DFT results

* YSc$_5$Ni$_4$ (space group No. 123): r2SCAN real part of the dielectric constant at a wavelength of 633 nm -2.0, Im(ε) at 633 nm 9.7
* SrCu2GaAl (space group Imm2): r2SCAN real part of the dielectric constant at a wavelength of 633 nm -8.5, Im(ε) at 633 nm 23
* Li$_2$MgPb (space group No. 225): r2SCAN real part of the dielectric constant at a wavelength of 633 nm 36, Im(ε) at 633 nm 32
* Sr$_5$Ag$_4$Zn (space group No. 123): r2SCAN real part of the dielectric constant at a wavelength of 633 nm -1.1, Im(ε) at 633 nm 7.5